Calculated properties

tetragonal NiAl5 (space group I4/mcm) by GGA-PBEsol (remark: without LO-TO splitting) → top optical phonon 415 cm-1
rhombohedral Ca2BiBr (space group R-3m), constrained to the Ca2BiI lattice by HSE → mean distance to the nearest neighbour 3.239 Å, mean distance from the Br site to its 6 nearest neighbours 3.472 Å
monoclinic GaAl3As4 (space group Pm) by GGA-PBEsol → theoretical smallest direct gap 1.100 eV; vs observed: Ga0.25Al0.75As (alloy, F-43m): smallest direct gap = 2.42 eV (300 K, Schottky barrier photoresponse)
orthorhombic LiZr3 (space group Cmcm) by PET-MAD-S 1.6 (machine-learned potential) → bulk modulus 60 GPa
trigonal AgScS2 (space group P3m1) by HSE → theoretical band gap 2.6 eV
ZrMoN (space group P4/nmm), at 8 GPa by HSE → theoretical band gap 0.0 eV
monoclinic Mo3S3Se2Te (space group Cm), ε_biax = -1.5% in the (001) plane by r2SCAN+D3(BJ) → volume 20 Å³/atom
cubic TaAl (space group P2_13) by HSE → theoretical band gap 0.0 eV; vs observed: TaAl (phase not stated): band gap = 0 eV (metallic, no gap)